Calculated properties

Crystal, Symmetry, Case, Theory, Least direct gap by G0W0 from r2SCAN [eV], Excess of the least direct gap over the band gap by G0W0 from r2SCAN [eV]
NaTaF6 (sodium hexafluorotantalate), "R-3, #148", -, G0W0 from r2SCAN, 11.79, 0.00
Ag3 Cl6 Rh1, "R3, #146", start: r²SCAN, G0W0 from r2SCAN, 3.12, 0.06
Cl2 Sr2 Te1, "P-3m1, #164", -, G0W0 from r2SCAN, 5.11, 0.09
Li2WO4 (lithium tungstate), "Fd-3m, #227", -, G0W0 from r2SCAN, 7.62, 0.00
spinel zinc thioaluminate, -, start: r²SCAN, G0W0 from r2SCAN, 4.00, 0.03
Al1 P3 Sr3, "Cmce, #64", start: r²SCAN, G0W0 from r2SCAN, 2.16, 0.00
Br1 Cs2 I1, "Fm-3m, #225", start: r²SCAN, G0W0 from r2SCAN, 6.84, 0.03
NaLi4H5, R-3m, start: r²SCAN, G0W0 from r2SCAN, 6.05, 0.00
ZnIr2Se4, Fd-3m, start: r²SCAN, G0W0 from r2SCAN, 1.40, 0.04
RbBO2 (rubidium metaborate), "R-3c, #167", -, G0W0 from r2SCAN, 7.31, 0.00
B2 Mg1 O6 Pb1, "R-3, #148", start: r²SCAN, G0W0 from r2SCAN, 4.60, 0.25
As2 Cl9 Cs3, "R3m, #160", start: r²SCAN, G0W0 from r2SCAN, 5.23, 0.48
YBO3 (yttrium borate), "R-3c, #167", -, G0W0 from r2SCAN, 8.36, 0.30
Cd1 Cs1 La1 S3, "Cmcm, #63", -, G0W0 from r2SCAN, 4.09, 0.00
K2ZnF4, I4/mmm, -, G0W0 from r2SCAN, 10.49, 1.72
F6 In1 Y1, "P-6, #174", start: r²SCAN, G0W0 from r2SCAN, 9.10, 0.14
Al1 Li7 O10 Ta2, "C2, #5", -, G0W0 from r2SCAN, 6.28, 0.02
As1 F7 Na1 Sb1, "P1, #1", -, G0W0 from r2SCAN, 8.21, 0.32
Sr2TeF2, I4/mmm, start: r²SCAN, G0W0 from r2SCAN, 4.56, 0.35
Bi2 Cl1 O4 Y1, "P4/mmm, #123", start: r²SCAN, G0W0 from r2SCAN, 3.10, 0.24
zircon (ZrSiO4), -, -, G0W0 from r2SCAN, 7.59, 0.28
Ca4 O5 Sr1, "C2/m, #12", -, G0W0 from r2SCAN, 6.64, 0.35
C1 Cl2 N2 Sr2, "C2/m, #12", -, G0W0 from r2SCAN, 7.01, 0.44
BPSe4, I-4, -, G0W0 from r2SCAN, 2.85, 0.59